Computed values

TaNbNi2Si2 in Pmn2_1 was studied in DFT (r2SCAN), where its cell volume per atom equals 13.3 Å³ per atom.
MnB3 in C2/m was studied in DFT (r2SCAN), where its cell volume per atom equals 7.4 Å³ per atom.
Within MACE-MPA-0 (machine-learned potential), Ni3Al in Pmmn is found to have a cell volume per atom of 11.4 Å³ per atom.
Within DFT (r2SCAN), Rb2WClI4Br in I4mm is found to have a cell volume per atom of 38.0 Å³ per atom.
La6AgAu3 in Amm2 was studied in DFT (r2SCAN), where its cell volume per atom equals 29.0 Å³ per atom.
NiPd5Fe2 in I4/mmm was studied in PET-OMat-S (machine-learned potential), where its cell volume per atom equals 14.1 Å³ per atom.
Within DFT (r2SCAN), Li2RaGeSe4 in I-42m is found to have a cell volume per atom of 26.9 Å³ per atom.
Within hybrid DFT (HSE06), Cd3Se2Te in Cc is found to have a cell volume per atom of 31.0 Å³ per atom.
Within DFT (PBEsol), Hf2NbZr3GeSi2 in Amm2 is found to have a cell volume per atom of 18.7 Å³ per atom.
Within DFT (r2SCAN), SrLaAuSTe2 in Cmcm is found to have a cell volume per atom of 29.4 Å³ per atom.
Within DFT (r2SCAN), RbBiH in P-1 is found to have a cell volume per atom of 33.5 Å³ per atom.
Within DFT (PBEsol), K3Cl2I in P-3m1 is found to have a cell volume per atom of 34.2 Å³ per atom.